Computed values

tetragonal rutile tin(IV) oxide, zinc–niobium complex (Zn_Sn–Nb_Sn), charge +1, spin 1, about C1 symmetry, nucleus: Sn with 6 O at 2.02 to 2.21 Å, 3.69 Å from the atom with the most spin / r2SCAN on HSE06 geometries / atomic spin population (Voronoi partitioning) -0.008 electrons
monoclinic hafnium(IV) oxide (P2₁/c), yttrium–tin complex (Y_Hf–Sn_Hf), charge +1, spin 1, about C1 symmetry, nucleus: Y with 7 O at 2.20 to 2.38 Å, part of the defect, 2.25 Å from the atom with the most spin / DD-PBE0 on HSE06 geometries / atomic spin population (Voronoi partitioning) 0.005 electrons
ordered Hf₀.₅Zr₀.₅O₂ (Pc), tantalum–carbon complex (Ta_Hf–C_O), polar orthorhombic phase, Hf and Zr in alternate (001) planes, charge 0, spin 1/2, on the O site with 2 Hf and 1 Zr at a mean 2.11 Å, about C1 symmetry, nucleus: Ta with 1 C at 1.97 Å and 6 O at 2.04 to 2.26 Å, part of the defect, 1.97 Å from the atom with the most spin / PBEsol on HSE06 geometries (remark: this charge is never the stable one) / atomic spin population (Voronoi partitioning) 0.074 electrons
zinc-blende GaP (F-43m), Si on Ga's site next to a vacancy of Ga, charge 0, spin 1, about Cs symmetry, nucleus: P with 3 Ga at 2.33 to 2.35 Å, 3.59 Å from the atom with the most spin / PBEsol on HSE06 geometries / atomic spin population (Voronoi partitioning) 0.146 electrons
3C-SiC (F-43m), interstitial Si, 3C polytype, charge +2, spin 1, about C3v symmetry, nucleus: Si with 4 C at 1.82 to 2.01 Å and 1 Si at 2.38 Å, 2.38 Å from the atom with the most spin, mean of 3 alike / HSE06 (remark: the ground state is unsure; the cell is far too small for this state) / atomic spin population (Voronoi partitioning) 0.035 electrons / PAW-sphere s spin population of the atom 0.001 electrons / p-orbital spin population in the atom's PAW sphere 0.005 electrons / d-orbital spin population in the atom's PAW sphere 0.006 electrons
magnesium monoxide, fluorine–boron complex (F_O–B_Mg), charge -1, spin 1/2, about Cs symmetry, nucleus: F with 4 Mg at 1.88 to 2.18 Å, part of the defect, 2.55 Å from the atom with the most spin / PBEsol on HSE06 geometries / atomic spin population (Voronoi partitioning) 0.017 electrons
hafnium(IV) silicate (I4₁/amd), hydrogen–lanthanum complex (Hᵢ–La_Hf), charge +2, spin 1, about C1 symmetry, nucleus: Si with 4 O at 1.60 to 1.65 Å, 1.65 Å from the atom with the most spin / r2SCAN on HSE06 geometries (remark: the defect's images may have set the spin's place) / atomic spin population (Voronoi partitioning) -0.009 electrons
elemental silicon, sulfur–gold complex (S_Si–Au_Si), charge +1, spin 1, about C3v symmetry, nucleus: Si with 3 Si at 2.33 to 2.34 Å and 1 Au at 2.40 Å, 2.4 Å from the atom with the most spin, mean of 3 alike / DD-PBE0 on HSE06 geometries (remark: the ground state is unsure) / atomic spin population (Voronoi partitioning) 0.240 electrons
m-zirconium(IV) oxide, tungsten substitutional on zirconium (W_Zr), charge 0, spin 1, about C1 symmetry, nucleus: Zr with 7 O at 2.05 to 2.28 Å, 3.44 Å from the atom with the most spin / r2SCAN on HSE06 geometries / atomic spin population (Voronoi partitioning) 0.011 electrons
A-type lanthanum sesquioxide, fluorine–aluminum complex (F_O–Al_La), charge 0, spin 1/2, on the O site with 6 La at a mean 2.73 Å, about C1 symmetry, nucleus: La with 7 O at 2.33 to 2.87 Å, 3.7 Å from the atom with the most spin / PBEsol on HSE06 geometries (remark: the cell is far too small for this state) / atomic spin population (Voronoi partitioning) 0.100 electrons
anatase titanium(IV) oxide (I4₁/amd), yttrium–fluorine complex (Y_Ti–F_O), charge +1, spin 1/2, about C2v symmetry, nucleus: F with 2 Ti at 2.16 to 2.18 Å and 1 Y at 2.22 Å, part of the defect, 4.55 Å from the atom with the most spin / PBEsol on HSE06 geometries (remark: a lower, rearranged state exists) / atomic spin population (Voronoi partitioning) -0.001 electrons
alpha-quartz silicon(IV) oxide, copper–hafnium complex (Cuᵢ–Hf_Si), charge 0, spin 1/2, about C1 symmetry, nucleus: Hf with 4 O at 1.93 to 1.98 Å and 1 Cu at 2.61 Å, part of the defect, 2.61 Å from the atom with the most spin / HSE06 (remark: this charge is never the stable one) / atomic spin population (Voronoi partitioning) 0.195 electrons / PAW-sphere s spin population of the atom 0.007 electrons / p-orbital spin population in the atom's PAW sphere 0.007 electrons / d-orbital spin population in the atom's PAW sphere 0.119 electrons
bixbyite In2O3 (Ia-3), Al on In's site next to Ga on In's site, charge +1, spin 1/2, on the In site with 6 O at a mean 2.18 Å and the In site with 6 O at a mean 2.19 Å, about C1 symmetry, nucleus: Ga with 5 O at 1.91 to 2.06 Å, part of the defect, 2.71 Å from the atom with the most spin / HSE06 / atomic spin population (Voronoi partitioning) -0.007 electrons / PAW-sphere s spin population of the atom -0.003 electrons / p-orbital spin population in the atom's PAW sphere -0.005 electrons
germanium, manganese interstitial defect (Mnᵢ), at the measured lattice, charge +2, spin 5/2, about Td symmetry, nucleus: Ge with 4 Ge at 2.44 to 2.45 Å, 4.71 Å from the atom with the most spin, mean of 12 alike / r2SCAN on HSE06 geometries / atomic spin population (Voronoi partitioning) 0.007 electrons
bixbyite yttrium sesquioxide, cobalt substitutional on yttrium (Co_Y), charge -2, spin 1, on the Y site with 6 O at a mean 2.28 Å, about C1 symmetry, nucleus: Y with 6 O at 2.23 to 2.36 Å, 3.27 Å from the atom with the most spin / DD-PBE0 on HSE06 geometries / atomic spin population (Voronoi partitioning) -0.034 electrons
zinc blende Si₀.₅Ge₀.₅ (F4̄3m), selenium substitutional on silicon (Se_Si), an ordered alloy, charge +1, spin 1/2, about Td symmetry, nucleus: Ge with 4 Si at 2.40 Å, 6.6 Å from the atom with the most spin, mean of 12 alike / HSE06 / atomic spin population (Voronoi partitioning) 0.001 electrons / PAW-sphere s spin population of the atom 0.001 electrons
sapphire (aluminum(III) oxide), yttrium–magnesium complex (Y_Al–Mg_Al), charge 0, spin 1/2, about C1 symmetry, nucleus: Al with 6 O at 1.80 to 1.99 Å, 1.97 Å from the atom with the most spin / PBEsol on HSE06 geometries / atomic spin population (Voronoi partitioning) -0.005 electrons